Crystal  Space group  Method  Result
K2LaO6At  Fm-3m  LAK  calculated band gap 1.67 eV
MgB2GeO6  R-3  PBEsol  elastic constant C13 69.82 GPa; elastic constant C33 216.7 GPa; elastic constant C44 69.46 GPa; Poisson's ratio (Hill average) 0.242